Formula & Space group & Theory & Result \\
\hline
double perovskite Ba2TmNbO6 & - & r²SCAN & NN Nb–O separation 2.00 Å; NN Tm–O separation 2.20 Å; NN Ba–O separation 2.97 Å \\
Bi2Te3 & P-3m1 & r2SCAN+rVV10 & NN Bi–Te separation 3.06 Å \\
SrZrSiO5 & #15 & r²SCAN & NN Si–O separation 1.64 Å; NN Zr–O separation 2.00 Å; NN Sr–O separation 2.36 Å \\
L12 TiAl3 & Pm-3m & r²SCAN & NN Ti–Al separation 2.80 Å \\
Na3Sc(BO3)2 & #14 & r²SCAN & NN B–O separation 1.37 Å; NN Sc–O separation 2.08 Å; NN Na–O separation 2.34 Å \\
ZnBeS2 & Cm & r²SCAN & NN Be–S separation 2.10 Å; NN Zn–S separation 2.30 Å \\
HgBeTe2 & #33 & r2SCAN+rVV10 & NN Be–Te separation 2.43 Å; NN Hg–Te separation 2.81 Å \\
CaFe2O4-type BaHo2O4 & - & r²SCAN & NN Ho–O separation 2.23 Å; NN Ba–O separation 2.70 Å \\
TiAl2 & Cmmm & r²SCAN & shortest Al–Al distance 2.71 Å; NN Ti–Al separation 2.72 Å \\
BaVO2(PO4) & #14 & r²SCAN & NN P–O separation 1.51 Å; NN V–O separation 1.62 Å; NN Ba–O separation 2.63 Å \\
YScO2Se & P21/m & r²SCAN & NN Sc–O separation 2.04 Å; NN Y–O separation 2.23 Å; NN Sc–Se separation 2.73 Å \\
MgTiIrGa & #216 & r²SCAN & NN Mg–Ga separation 2.69 Å; NN Mg–Ti separation 2.69 Å; NN Ti–Ir separation 2.69 Å \\
RbMgI3 & #62 & r2SCAN+rVV10 & NN Mg–I separation 2.82 Å; NN Rb–I separation 3.66 Å \\
BaZrF6 & Cmme & r²SCAN & NN Zr–F separation 2.04 Å; NN Ba–F separation 2.61 Å \\
orthorhombic LaScO3 & #62 & r²SCAN & NN Sc–O separation 2.10 Å; NN La–O separation 2.39 Å \\
cotunnite (PbCl2) & - & r2SCAN+rVV10 & NN Pb–Cl separation 2.86 Å \\
La3MoO7 & #19 & r2SCAN+U & NN Mo–O separation 1.86 Å; NN La–O separation 2.33 Å \\
alpha-ThC2 & C2/c & r²SCAN & shortest C–C distance 1.32 Å; NN Th–C separation 2.44 Å \\
Ce4B2N5 & #12 & r²SCAN & NN B–N separation 1.48 Å; NN Ce–N separation 2.39 Å \\
La2MgO4 & #139 & r²SCAN & NN Mg–O separation 1.95 Å; NN La–O separation 2.33 Å \\
KNaS2O7 & #2 & r²SCAN & NN S–O separation 1.44 Å; NN Na–O separation 2.28 Å; NN K–O separation 2.68 Å \\
InF & #129 & r2SCAN+rVV10 & NN In–F separation 2.41 Å \\
PbTeO3 & P41 & r²SCAN & NN Te–O separation 1.87 Å; NN Pb–O separation 2.25 Å \\
C5H8O5 & #5 & r2SCAN+rVV10 & NN H–O separation 0.98 Å; NN C–H separation 1.08 Å; NN C–O separation 1.22 Å \\
Ho6MnTe2 & #189 & r2SCAN+rVV10 & NN Ho–Mn separation 2.84 Å; NN Ho–Te separation 3.17 Å \\
RbGe3TaO9 & #188 & r²SCAN & NN Ge–O separation 1.73 Å; NN Ta–O separation 1.97 Å; NN Rb–O separation 3.00 Å \\
LuRu3O9 & #11 & r²SCAN & NN Ru–O separation 1.82 Å; NN Lu–O separation 2.22 Å \\
BaCu4VO(PO4)4 & #90 & r2SCAN+U & NN P–O separation 1.53 Å; NN V–O separation 1.63 Å; NN Cu–O separation 1.91 Å; NN Ba–O separation 2.73 Å \\
BiSe2 & #12 & r2SCAN+rVV10 & shortest Se–Se distance 2.36 Å; NN Bi–Se separation 2.73 Å \\
KAg2TaSe4 & Ama2 & r2SCAN+rVV10 & NN Ta–Se separation 2.40 Å; NN Ag–Se separation 2.60 Å; NN K–Se separation 3.50 Å \\
La4Zr3O12 & P-1 & r²SCAN & NN Zr–O separation 2.07 Å; NN La–O separation 2.34 Å \\
CuCo2F9 & #5 & r2SCAN+U & NN Co–F separation 1.83 Å; NN Cu–F separation 1.87 Å \\